| compound | system | theory | remark | result |
|---|---|---|---|---|
| amorphous oxide of Ga and Zn in the atomic ratio 1:1 | O atom (bonded to 1 Ga and 3 Zn; 3.54 Å from the defect) at interstitial H (charge +1; as a hydroxyl; nearest metals Zn at 2.3 Å, Ga at 2.3 Å, Zn at 2.4 Å, Ga at 2.6 Å and Ga at 2.6 Å) | LAK on r²SCAN geometries | such values missed their lab check; a learned potential made the glass | ¹⁷O quadrupolar coupling constant C_Q 2.80 MHz |
| amorphous In-Ga oxide (In:Ga = 2:1) | O atom (bonded to 4 In; 3.71 Å from the defect) at an O vacancy holding one H (charge +1; as H on metal; the missing O was bonded to 2 In and 1 Ga; nearest metals Ga at 1.9 Å, In at 2.1 Å, In at 2.2 Å, In at 3.4 Å and In at 3.6 Å) | r2SCAN | such values missed their lab check; a learned potential made the glass | ¹⁷O quadrupolar coupling constant C_Q 2.62 MHz; electric field gradient asymmetry parameter 0.71 |
| amorphous oxide of Ga and Zn in the atomic ratio 1:2 | O atom (bonded to 4 Zn; 3.28 Å from the defect) at an O vacancy holding one H (charge -1; as H on metal; the missing O was bonded to 1 Ga and 2 Zn; nearest metals Zn at 1.5 Å, Ga at 1.6 Å, Zn at 1.9 Å, Ga at 3.2 Å and Zn at 3.2 Å) | HSE06 on r²SCAN geometries | such values missed their lab check; a learned potential made the glass; metals trap two of the electrons, and in HSE06 such forms are almost never as stable as charge +1 | ¹⁷O quadrupolar coupling constant C_Q 1.04 MHz |
| amorphous mixed oxide of indium, gallium and zinc in the atomic proportions 1:2:1 | O atom (bonded to 2 In and 1 Zn; to 3 In and 1 Zn without the defect; 3.76 Å from the defect) at interstitial H (charge -1; as a hydroxyl; nearest metals In at 2.6 Å, In at 2.6 Å, Ga at 2.7 Å, Ga at 2.8 Å and Ga at 3.0 Å) | r2SCAN | such values missed their lab check; a learned potential made the glass; metals trap two of the electrons, and in HSE06 such forms are almost never as stable as charge +1; includes a lasting rearrangement of the glass | ¹⁷O quadrupolar coupling constant C_Q 5.45 MHz; electric field gradient asymmetry parameter 0.33 |